Formula, Method, Remark, Valence offset (film less substrate) [eV], Conduction offset (film less substrate) [eV]
chalcopyrite MgGeP2(101)/tetragonal CuInSe2(110) stack, r²SCAN+rVV10 with HSE06 band edges, -, -0.336, 1.01
rhombohedral ZnPtF6(01-12)/HfO2(010) [Pbca] stack, r²SCAN+rVV10 with HSE06 band edges, -, -0.286, -2.03
tetragonal PbTiO3(100)/hexagonal ZnS(10-10) stack, r²SCAN+rVV10 with HSE06 band edges, -, -0.457, -1.04
trigonal MgI2(0001)/rhombohedral RbSmS2(0001) stack, r²SCAN+rVV10 with HSE06 band edges, 4f levels left out, -3.82, -2.77